Crystal; Space group; System; Functional; Remark; Result; experimental value
TiNbCN; R3m; -; PBE; -; electronic DOS in a window of about ±0.4 eV centered on the Fermi energy 0.350 states/eV per atom; -
Ni2MnGa; I4/mmm; (100) face, 5.6 Å slab; LDA; -; vacuum work function 4.5 eV; -
InAlPAs; R3m; (11-20) surface, 6.1 Å film; LDA; -; electron affinity (EA) 5.0 eV; -
Sc2F3Br3; -; sheet; HSE03; doubtful; electron affinity (EA) 2.6 eV; -
VInB2O6; R-3; -; PBE; -; "lattice parameter a 4.776 Å; lattice constant c 15.22 Å"; -
GeSc2Se2Te2; R3m; Br incorporated on the Se sublattice (BrSe) (3-fold site), 1 of 8 replaced; LDA; -; electronic DOS in a window of about ±0.4 eV centered on the Fermi energy 0.305 states/eV per atom; -
Li2Sn5; P4/mbm; Bi substituting for Sn (site 2 of 2), 5% Bi; r2SCAN; doubtful; electronic DOS in a window of about ±0.4 eV centered on the Fermi energy 0.359 states/eV per atom; -
Sc2O3; P-3m1; -; PBEsol; -; "calculated largest gap near EF 3.415 eV; calculated energy separation between the highest filled and lowest empty states 3.415 eV"; Sc2O3 (cubic, Ia-3): band gap = 6.0 eV